{"formula": "zinc-blende MgS", "experiment": "MgS (B1, Fm-3m): refractive index = 2.271 (at 589 nm)", "xc": "r2SCAN, of the electrons alone, at long wavelengths", "birefringence": 0.000, "refractive index": 1.940}
{"formula": "MgMn2SnO6", "sg": "R3", "xc": "HSE06, on the structure from r2SCAN, of the electrons alone, at long wavelengths", "birefringence": 0.083, "refractive index": 2.669}
{"formula": "K2NiF4-type Ca2GeO4", "sg": "I4/mmm", "xc": "r2SCAN0, of the electrons alone, at long wavelengths", "birefringence": 0.014, "refractive index": 1.829}
{"formula": "Li11ZrAs5", "sg": "Cm", "xc": "r2SCAN, of the electrons alone, at long wavelengths", "birefringence": 0.154, "refractive index": 2.771}
{"formula": "BaSbTe3", "sg": "P212121", "xc": "r2SCAN, of the electrons alone, at long wavelengths", "birefringence": 1.380, "refractive index": 4.270}
{"formula": "Zn3MnS4", "sg": "P3m1", "xc": "HSE06, on the structure from r2SCAN+rVV10, of the electrons alone, at long wavelengths", "birefringence": 0.012, "refractive index": 2.266}
{"formula": "SrGaAsO", "sg": "P63mc", "xc": "HSE06, of the electrons alone, at long wavelengths", "birefringence": 0.629, "refractive index": 2.592}
{"formula": "ScSbO3", "sg": "R3m", "xc": "r2SCAN, of the electrons alone, at long wavelengths", "birefringence": 0.118, "refractive index": 2.089}
{"formula": "Ga4SnSb2Se", "sg": "I-42m", "xc": "r2SCAN, of the electrons alone, at long wavelengths", "birefringence": 0.112, "refractive index": 3.930}
{"formula": "Sc4In2O9", "sg": "P-3c1", "xc": "r2SCANh, of the electrons alone, at long wavelengths", "birefringence": 0.059, "refractive index": 2.026}
{"formula": "CaZnO2", "sg": "Pmc21", "xc": "HSE06, of the electrons alone, at long wavelengths", "birefringence": 0.068, "refractive index": 1.817}
{"formula": "Rb2ThMo3O12", "sg": "C2/c", "xc": "r2SCANh, of the electrons alone, at long wavelengths", "birefringence": 0.089, "refractive index": 1.791}